formula	symmetry	case	functional	remark	result
ordered Hf<sub>0.25</sub>Ti<sub>0.75</sub>O<sub>2</sub>	Immm, No. 71	Ta<sub>Ti</sub> (site 2 of 2), 1 out of 9	PBEsol	doubtful	total magnetic moment per cell 0.359 Bohr magnetons; maximum site-projected spin moment 0.057 Bohr magnetons
WReO<sub>6</sub>	P4/mmm, No. 123	-	PBE	-	D(E) averaged from about 0.4 eV below to about 0.4 eV above E<sub>F</sub> 0.171 states/eV per atom
NiSn<sub>3</sub>O<sub>4</sub>	-	2D sheet	HSE06	-	calculated band gap 2.47 eV
ordered Mg<sub>0.5</sub>Zn<sub>0.5</sub>O(110) slab	P4/mmm, No. 123	film 4.3 angstroms in thickness	PBE	-	surface energy 0.71 J m⁻²
Cs<sub>2</sub>Ni<sub>3</sub>Se<sub>4</sub>	Fmmm, No. 69	-	HSE06	-	calculated widest band gap in the vicinity of the Fermi level 2.189 eV; calculated highest occupied to lowest unoccupied eigenvalue gap 2.189 eV
BiSbI<sub>6</sub>	P312, No. 149	2D sheet, 2L	PET-MAD-S 1.6+D3(BJ) (machine-learned potential)	-	cleavage energy 0.19 J m⁻²
hexagonal Na<sub>3</sub>Sb(0001) slab	-	film 14.2 angstroms in thickness	PBEsol	-	average nearest-neighbor distance ⟨d<sub>NN</sub>⟩ 3.092 angstrom; geometric slab thickness excluding atomic radii 12.40 angstrom; min. internuclear distance 3.064 angstrom
diamond (C)	-	(110) slab, hydrogen-terminated film, 3.8 Å thick	HSE06@PBE	-	electron affinity (EA) 0.91 eV
ordered W<sub>0.5</sub>Mo<sub>0.5</sub>Se<sub>2</sub>	Pmma, No. 51	2D sheet, 4L	LDA	-	electron affinity (EA) 4.30 eV
NbMoN<sub>2</sub>(11-20) slab	P-6m2, No. 187	film 8.8 angstroms in thickness	PW91	doubtful: it includes the strain energy of another functional's geometry	surface energy 1.74 J m⁻²
SnSi<sub>2</sub>	Cm, No. 8	V<sub>Si</sub>[0] (next to 1 Si and 3 Sn), simulation box of 30 atoms	PBE	-	average outward displacement of the defect's nearest neighbors -0.261 angstrom; greatest distance moved by any host atom 0.439 angstrom
HfSeTe	P3m1, No. 156	2D sheet, 4L	r²SCAN	doubtful	work function Φ 4.96 eV